r²SCAN+U run on MnGaIrO6 in C2/c finished: mean phonon frequency = 386 cm-1, Debye temperature of the mean phonon frequency = 740 K, widest phonon gap = 0 cm-1, zero point energy = 71.8 meV/atom, isochoric specific heat at 298 K = 0.401 J/(g K)
r2SCAN run on eitelite Na2Mg(CO3)2 finished: energy above hull = 0.0 meV/atom, cohesive energy = 5.32 eV/atom, density = 2.77 g/cm³ [observed: density 2.734 g/cm³ (hexagonal, single crystal)]
r²SCAN+rVV10 run on Ca3TeS2 in P-3m1, calculated at 300 K finished: lattice thermal conductivity within one 100 nm grain (a) = 5.2 W/(m K), lattice thermal conductivity within one 100 nm grain (b) = 5.2 W/(m K), lattice thermal conductivity within one 100 nm grain (c) = 3.1 W/(m K)
r²SCAN+rVV10 run on SrYAgTe3 in Pnma finished: vibrational free energy (50 K) = 17 meV/atom, vibrational free energy (100 K) = 10 meV/atom, vibrational free energy (200 K) = -20 meV/atom, vibrational free energy (298 K) = -61 meV/atom, vibrational free energy (600 K) = -233 meV/atom, vibrational free energy (1000 K) = -521 meV/atom
r²SCAN+rVV10 run on PtSn3S8 in R-3m, at 300 K finished: cubic forces at classical thermal displacements percent of harmonic = 15, four phonon percent of heat carrying phonons scattering = 4, tunnelling percent of conductivity = 1
r2SCAN run on BaY6Si3B6O24F2 in P3m1 finished: rms displacement at 298 K (B, c) = 0.065 Å, rms displacement at 298 K (B, perpendicular to c) = 0.066 Å, rms displacement at 298 K (O, c) = 0.076 Å, rms displacement at 298 K (O, perpendicular to c) = 0.077 Å, rms displacement at 298 K (F, c) = 0.084 Å, rms displacement at 298 K (F, perpendicular to c) = 0.093 Å
HSE06 + spin-orbit coupling run on Sb2Te2Se in R3m, holes finished: Seebeck coefficient at 600 K (doping 1e+18 per cm³) = 225 μV/K, Seebeck coefficient at 600 K (doping 1e+19 per cm³) = 351 μV/K, Seebeck coefficient at 600 K (doping 1e+20 per cm³) = 198 μV/K, Seebeck coefficient at 600 K (doping 1e+21 per cm³) = 65 μV/K
r²SCAN+rVV10 run on KDy2Cl7 in P21/c, at 300 K finished: lattice thermal conductivity (a) = 0.72 W/(m K), lattice thermal conductivity (b) = 0.61 W/(m K), lattice thermal conductivity (c) = 0.30 W/(m K)
r2SCAN run on KAg2PS4 in I-42m (remark: signs depend on the cell's orientation) finished: ions' part of the Pockels coefficient (r41) = 2.18 pm/V, ions' part of the Pockels coefficient (r63) = 1.76 pm/V
r2SCAN run on monoclinic Gd2O3, calculated at 300 K finished: lattice thermal conductivity (a) = 3.1 W/(m K), lattice thermal conductivity (b) = 3.2 W/(m K), lattice thermal conductivity (c) = 2.4 W/(m K) [observed: Gd2O3 (Ia-3): thermal conductivity 0.1 W/(cm K), or 10 W/(m K)]
r2SCAN run on Ti6Al2C in Fm-3m finished: volume = 15.5 Å³ per atom
r2SCAN run on Ba9Y2Si6O24 in R-3 finished: highest polar longitudinal frequency = 1060 cm-1
r²SCAN+U run on Sr2MnTiO6 in P4/mmm, calculated at 600 K finished: cubic forces at classical thermal displacements percent of harmonic = 19, four phonon percent of heat carrying phonons scattering = 20, tunnelling percent of conductivity = 24
r2SCAN run on β-LiSn in I41/amd finished: superconducting gap = 0.068 meV, London penetration depth = 49 nm, coherence length = 1900 nm, Sommerfeld coefficient with phonon enhancement = 1.6 mJ/(K² mol of formula units), states of both spins at Fermi level = 0.23 per eV per atom, plasma energy = 4.9 eV
HSE06 + spin-orbit coupling run on SrCuScSe2S in Cmcm, electrons in the conduction band finished: Seebeck coefficient at 900 K (doping 1e+18 per cm³) = -581 μV/K, Seebeck coefficient at 900 K (doping 1e+19 per cm³) = -384 μV/K, Seebeck coefficient at 900 K (doping 1e+20 per cm³) = -198 μV/K, Seebeck coefficient at 900 K (doping 1e+21 per cm³) = -70 μV/K
r²SCAN + spin-orbit coupling run on Sr2InTaO6 in P2_1/c, p-type conduction finished: Seebeck coefficient at 300 K (doping 1e+18 per cm³) = 751 μV/K, Seebeck coefficient at 300 K (doping 1e+19 per cm³) = 553 μV/K, Seebeck coefficient at 300 K (doping 1e+20 per cm³) = 356 μV/K, Seebeck coefficient at 300 K (doping 1e+21 per cm³) = 167 μV/K